AlInP₂ (P4̄m2, #115), Al-site Be (BeAl) / DD-RSH-CAM (remark: this charge state isn't settled) / r_min(Be–P), charge state q = 0: 2.22 angstrom / displacement of Be from the lattice site in charge state 0: 0.01 angstrom